Calculated properties

According to r²SCAN+SOC, a substitutional yttrium dopant in Ta (Im-3m) (1 out of 32) has a density of electronic states g(E) within roughly 0.4 eV on either side of the Fermi level of 1.292 states/eV per atom.
At the PBEsol level, SrCu2SnSb2 (P-3m1) shows a density of electronic states g(E) within roughly 0.4 eV on either side of the Fermi level of 0.197 states/eV per atom.